DFT results

r2SCANh predicts that OsTe2 (space group Pa-3) has a formation energy of -0.20 eV/atom. Measurements on Eu3In2P4 (Pnnm) find a band gap of 0.5 eV (approximate, from Eg/2kT fit over 130-300 K, resistivity vs temperature). revPBE+D3 predicts that orthorhombic europium indium phosphide Eu3In2P4 (space group Pnnm) has a theoretical band gap of 0.00 eV.